Computed values

Crystal & System & Theory & Remark & log10 uptake selectivity (rate on H-terminated Ge over rate on SiO2) at 400 °C & log10 uptake selectivity (rate on H-terminated Ge over rate on SiO2) at 500 °C & log10 uptake selectivity (rate on H-terminated Ge over rate on SiO2) at 600 °C \\
\hline
H-terminated Ge(100)-(2×1) (one H per dimer atom) vs. a-SiO2 (4.1 OH/nm²) & initial uptake of SiH3Cl with no inhibitor, precursor pressure of 10 Pa & transition-state theory on rev-vdW-DF2//r²SCAN+rVV10 (no better than guessing on published processes) & this method missed its lab check on sticking probabilities; first steps on ideal surfaces, not a film's selectivity; one patch of a glass that a learned potential made; the slab has a lower form; this approach missed its lab check on selectivity & -4.1 & -3.4 & -2.8 \\